ferroelectric orthorhombic hafnia, lutetium at the hafnium position (Lu_Hf), charge 0, spin 1/2, about C1 symmetry, nucleus: O with 3 Hf at 2.05 to 2.15 Å, 2.72 Å from the atom with the most spin; DFT-HSE06 (remark: a lower, rearranged state exists; the defect's images may have set the spin's place; the electron may be partly the host's own); a_iso(¹⁷O) -4.83 MHz; anisotropic ¹⁷O hyperfine coupling constant b (A∥ = a + 2b) -5.83 MHz; ¹⁷O C_Q 1.15 MHz; electric field gradient asymmetry parameter 0.63; integrated spin magnetization in the atom's Voronoi volume 0.032 electrons; l = 0 projected spin population in the atom's PAW sphere 0.001 electrons